{"formula": "a free-standing (100) film of 6 cation layers cut from non-polar orthorhombic (Pbcn) ZrO2", "case": "indexed on a 5.0 × 5.6 × 5.2 Å cell, at +1.5% biaxial strain, bare", "xc": "r2SCAN+rVV10", "remark": "not checked against measurements", "in-plane σ_bulk parallel to the 5.26 Å cell edge at the same strain (σ > 0 in tension) [GPa]": 1.99, "in-plane normal stress of the equally strained bulk transverse to the 5.26 Å lattice vector (positive in tension) [GPa]": 0.28, "magnitude of the in-plane shear stress along the 5.26 Å cell edge in the bulk crystal at the same strain [GPa]": 0.00}